Within DFT-LDA, polar o-Hf0.75Zr0.25O2 with 6.25% of the cations replaced by Gd and 1.56% of the O sites left vacant as compensation (relaxed lattice parameters and positions (zero stress), one Hf23Zr7Gd2O63 SQS, no configurational averaging) (remark: not checked against measurements) is found to have an a-axis lattice parameter of 5.206 angstrom, a lattice constant b of 5.005 angstrom and a c lattice parameter of 5.037 angstrom.